Computed values

Formula, System, Functional, Remark, Shortest bond from adsorbate Ru to surface W [Å]
"(benzene)(1,3-cyclohexadiene)ruthenium adsorbed on W(110), with half a layer of O in threefold hollows (2×1)", 0.88 intact molecules per nm², rev-vdW-DF2, "partly dissociated, with a bond stretched by over 18%; at best metastable, as a reacted form is lower in r2SCAN+rVV10", 2.77